Q: What does DFT-r2SCAN give for hexagonal YScIr (P-62m, no. 189)?
A: The volume-specific absorption cross-section σ_abs/V of a small sphere in H₂O (400–700 nm) is 14 μm²/μm³ and the volume-specific absorption cross-section σ_abs/V of a small sphere in H₂O (700–1350 nm) is 5.8 μm²/μm³.